Compound	Space group	Case	Theory	Result
O4 Sn1 Sr2	P42/ncm, #138	Sc_Sr defect, 1 out of 8	r²SCAN	lattice constant a 5.783 Å; lattice constant c 12.47 Å; mean distance from the doped site to its 7 nearest neighbours 2.444 Å; change in volume per atom 0.104 %
As4 Ca2 Cu3 Ni1	P-4m2, #115	Au_Cu defect (4-fold site), 1 out of 12	r²SCAN	lattice constant a 4.197 Å; lattice constant c 9.935 Å; mean distance from the doped site to its 4 nearest neighbours 2.575 Å; change in volume per atom 1.256 %
Ag1 Sr4	Pm-3m, #221	-	r²SCAN	lattice constant a 6.287 Å
As1 Hf2 P1	R-3m, #166	-	PBEsol	lattice constant a 3.706 Å; lattice constant c 18.45 Å; density 10.51 g/cm³; mean distance to the nearest neighbour 2.594 Å; shortest distance between two atoms 2.549 Å
Al2 C1 Mn2 Y1	P4/mmm, #123	-	r²SCAN	lattice constant a 3.889 Å; lattice constant c 5.678 Å
ScAuIn	-	(11-20) film, about 9 Å thick	PBEsol	lattice constant a 3.195 Å; lattice constant b 8.061 Å; mean distance to the nearest neighbour 2.796 Å; height between the outermost atoms 7.912 Å
RuPdGa2	Fm-3m	Co substituting for Ru, 1 in 8	r²SCAN	lattice constant a 6.048 Å; mean distance from the doped site to its 8 nearest neighbours 2.604 Å; change in volume per atom -0.312 %
As1 Ga3 In1 P3	Pm, #6	-	r²SCAN	lattice constant a 6.531 Å; lattice constant b 3.952 Å; lattice constant c 6.866 Å
Nb3Pd	-	(010) film, about 9 Å thick ({110} on the underlying cubic axes)	PBEsol	lattice constant a 3.394 Å; lattice constant b 8.989 Å; mean distance to the nearest neighbour 2.722 Å; height between the outermost atoms 6.568 Å
Cs2BaCd2Se4	C2/m	Sb substituting for Se (3-fold site), 1 in 12	HSE06	lattice constant a 17.54 Å; lattice constant b 4.572 Å; lattice constant c 8.767 Å; mean distance from the doped site to its 3 nearest neighbours 2.902 Å; change in volume per atom 1.256 %
CdZn4S2Te3	Cm	-	HSE06	lattice constant a 13.88 Å; lattice constant b 4.215 Å; lattice constant c 10.25 Å; density 5.205 g/cm³; mean distance to the nearest neighbour 2.462 Å; β of the conventional cell 119.2 °
Hf2 Se8 Ti1 Zr1	P2/m, #10	-	HSE06+D3	lattice constant a 8.951 Å; lattice constant b 3.700 Å; lattice constant c 8.989 Å; density 6.291 g/cm³; mean distance to the nearest neighbour 2.616 Å; β of the conventional cell 91.02 °